Simulation summary

Within PBEsol, AlMnPd₆ (space group P4/mmm) is found to have a DOS within ~0.4 eV of EF of 0.806 states/eV per atom, a spin polarization ratio near the Fermi energy of 9.71 % and a largest local magnetic moment (spin contribution) of 3.795 Bohr magnetons. Within PBEsol, a neutral Pt vacancy (VPt) in Al₄PtSi (space group P4/mmm) (24-atom supercell) is found to have a DOS within ~0.4 eV of EF of 0.363 states/eV per atom. Within r2SCAN, the (010) surface of Sr5SnSe6 (space group C2/m) (6.5 Å film) is found to have a computed bandgap energy of 1.16 eV. Within HSE06, a P dopant on a Te site (PTe) in CdS₂TeZn₂ (space group Imm2) (1 out of 5) (remark: doubtful: a hybrid seldom loses a moment, so this one has probably kept a false state from its start) is found to have a computed maximum gap around the Fermi energy of 1.164 eV, a computed energy separation between the highest filled and lowest empty states of 0.000 eV, a M_tot per cell of 0.000 Bohr magnetons and a largest local magnetic moment (spin contribution) of 0.000 Bohr magnetons. The (110) surface of Nb5VW4 (space group P4/mmm) (9.0 Å film) was studied in HSE12, where its electron work function equals 4.76 eV. ClH₂HgN (space group Pmma) was studied in HSE06+D3, where its compression modulus equals 35 GPa. Within OFR2, neutral antisite Te on the Sc sublattice (TeSc) in SbSc₂Te (space group R3̄m) (28-atom supercell) is found to have a DOS within ~0.4 eV of EF of 0.458 states/eV per atom. Within r2SCAN, Ga substituting for Ge in CuInGeO4 (space group Cc) (1 in 4) is found to have a cell parameter a of 6.620 angstrom, a cell parameter along the b axis of 10.08 angstrom, a unit-cell parameter c of 6.235 angstrom, a mean dopant-site bond length (CN = 4) of 1.855 angstrom and a per-atom volume change ΔV/V0 of -1.731 %. A Lu dopant on a Sc site (LuSc) (site 1 of 3) in IrSc₅Zn₄ (space group P4/mmm) (1 out of 20) was studied in PBEsol, where its energy of substitution equals 0.15 eV. chalcopyrite GeP₂Zn was studied in MS0, where its computed maximum gap around the Fermi energy equals 1.698 eV and its computed energy separation between the highest filled and lowest empty states equals 1.698 eV. As measured, it has a band gap of 2.2 eV (chalcopyrite, 0 K, direct). Mn substituting for Fe in FeF3 (space group I41/amd) (1 in 8) was studied in PBEsol, where its energy of substitution equals -1.01 eV. A Bi dopant on a Ca site (BiCa) in Ca₂Nb₂O₇ (space group C2/m) (1 out of 6) was studied in r²SCAN+D3(BJ), where its M_tot per cell equals 1 Bohr magnetons. A Ga dopant on an Au site (GaAu) (site 4 of 4) in Au₉CuIn₂ (space group P4/mmm) (1 out of 18) was studied in PBEsol, where its energy of substitution equals -0.20 eV. Sn substituting for Bi in LaPd6Bi (space group P4/mmm) (1 in 4) was studied in r2SCAN, where its cell parameter a equals 4.166 angstrom, its unit-cell parameter c equals 8.186 angstrom, its mean dopant-site bond length (CN = 12) equals 2.854 angstrom and its per-atom volume change ΔV/V0 equals -0.715 %. Within LDA, an Os dopant on a Ru site (OsRu) in RuSn₂ (space group I4/mcm) (25% Os substitution) is found to have a DOS within ~0.4 eV of EF of 0.665 states/eV per atom. Within mBEEF, SiV₆W (space group Pm3̄) is found to have a DOS within ~0.4 eV of EF of 0.902 states/eV per atom.